Computed values

ordered Ge₀.₇Si₀.₃ (#8), aluminum substituting for silicon (site 2 of 3), 1 out of 9 by PBE (remark: doubtful) => energy of substitution 0.3 eV
Ge₂SiC (#115), phosphorus substituting for silicon, 1 out of 8 by MACE-MPA-0 (machine-learned potential) => energy of substitution -0.3 eV
CuCr₂Se₄ (#141), silver substituting for copper, 1 out of 4 by PBE (remark: doubtful: it includes the strain energy of another functional's geometry) => energy of substitution 0.4 eV
cubic strontium titanate (#221), zirconium substituting for titanium, 1 out of 7 by rev-vdW-DF2 (remark: doubtful: it includes the strain energy of another functional's geometry) => energy of substitution -0.3 eV
Sc2InN3 (P-3m1), O substituting for N (next to 3 In and 3 Sc), 1 in 12 by PBEsol (remark: doubtful: it includes the strain energy of another functional's geometry) => energy of substitution -2.3 eV
BaMg₂Tl (#225), zinc substituting for thallium, 1 out of 8 by PBE (remark: doubtful: it includes the strain energy of another functional's geometry) => energy of substitution 0.6 eV
BaSiN₂ (#14), sulfur substituting for nitrogen (4-fold site), 1 out of 16 by MACE-MPA-0 (machine-learned potential) => energy of substitution 0.6 eV
TiNbS4 (Cmmm), P substituting for S (next to 2 Nb and 1 Ti), 1 in 16 by LDA (remark: doubtful: it includes the strain energy of another functional's geometry) => energy of substitution 1.7 eV
AlB2-type yttrium diboride, sulfur substituting for boron, 1 out of 16 by MACE-MPA-0 (machine-learned potential) => energy of substitution 0.3 eV
ordered HfVGe₀.₅Si₀.₅ (#99), molybdenum substituting for vanadium, 1 out of 8 by PET-OMAD-S (machine-learned potential) => energy of substitution 0.2 eV
antimony sulfoiodide (#62), tellurium substituting for iodine, 1 out of 8 by PET-OMat-S+D3(BJ) (machine-learned potential) => energy of substitution 1.5 eV
wurtzite silicon carbide, bismuth substituting for silicon, 1 out of 18 by PBE => energy of substitution 6.3 eV
W2MoVS8 (Pmm2), Bi substituting for W (site 2 of 2), 1 in 4 by PBE+D3(BJ) => energy of substitution 5.2 eV
In₂AlSb₃ (#156), cadmium substituting for indium (site 4 of 4), 1 out of 12 by revTPSS (remark: doubtful: it includes the strain energy of another functional's geometry) => energy of substitution 0.4 eV
HfSTe (#156), iodine substituting for sulfur, 1 out of 9 by r2SCAN+D3(BJ) => energy of substitution 1.3 eV
hexagonal hafnium diboride, oxygen substituting for boron, 1 out of 16 by MACE-MPA-0 (machine-learned potential) => energy of substitution 0.5 eV
ordered In₀.₅Ga₀.₅AlO₃ (#146), silicon substituting for gallium, 1 out of 4 by LDA (remark: doubtful: it includes the strain energy of another functional's geometry) => energy of substitution 0.0 eV
NbNiAl₂ (#119), silicon substituting for aluminum (site 2 of 2), 1 out of 18 by PBEsol => energy of substitution -0.4 eV
PtPdSi2 (Pmc21), Cu substituting for Pt, 1 in 8 by PBEsol => energy of substitution 1.5 eV
AlCu (P-1), Pb substituting for Al (next to 5 Al and 6 Cu), 1 in 15 by PBE (remark: doubtful: it includes the strain energy of another functional's geometry) => energy of substitution 1.7 eV
Pb₃S₂Se (#139), arsenic substituting for sulfur, 1 out of 10 by PBE (remark: doubtful: it includes the strain energy of another functional's geometry) => energy of substitution 1.7 eV
ordered Zr₀.₅Ti₀.₅N (#166), boron substituting for nitrogen (next to 3 Ti and 3 Zr), 1 out of 16 by PBE => energy of substitution 2.3 eV
lithium thiogallate (#164), chlorine substituting for sulfur, 1 out of 18 by PBE+D3(BJ) (remark: doubtful: it includes the strain energy of another functional's geometry) => energy of substitution -0.1 eV
ilmenite-type magnesium titanate, vanadium substituting for titanium, 1 out of 8 by PBE => energy of substitution 2.5 eV
TiMoTe₄ (#187), bismuth substituting for tellurium (next to 3 Ti), 1 out of 16 by MACE-MPA-0 (machine-learned potential) (remark: doubtful: it includes the strain energy of another functional's geometry) => energy of substitution 0.9 eV
Sr2NCl (R-3m), O substituting for N, under +1% of biaxial strain in the (0001) plane, 1 in 7 by r2SCAN+D3(BJ) (remark: doubtful: it includes the strain energy of another functional's geometry) => energy of substitution -2.8 eV
Hf₄C₃N (#166), boron substituting for carbon (site 2 of 2), 1 out of 12 by PBEsol (remark: doubtful: it includes the strain energy of another functional's geometry) => energy of substitution 1.3 eV
ordered Ga₀.₇₅Al₀.₂₅As₀.₅P₀.₅ (#1), cadmium substituting for gallium (site 3 of 3), 1 out of 12 by LDA (remark: doubtful: it includes the strain energy of another functional's geometry) => energy of substitution 1.4 eV
CoNiSi4 (Pmmn), Cu substituting for Co, 1 in 4 by PET-OMat-S (machine-learned potential) => energy of substitution 1.9 eV
Ga₂Al₄PAs₅ (#8), silicon substituting for arsenic (site 1 of 5), 1 out of 15 by PET-MAD-S 1.6 (machine-learned potential) => energy of substitution 2.0 eV
CuAl₂S₄, tin substituting for aluminum (4-fold site) in a sheet, 1 out of 8 by rSCAN (remark: doubtful: it includes the strain energy of another functional's geometry) => energy of substitution 2.7 eV
Ti4CN3 (Pm-3m), F substituting for C, 1 in 4 by SevenNet-0 (machine-learned potential) => energy of substitution -1.6 eV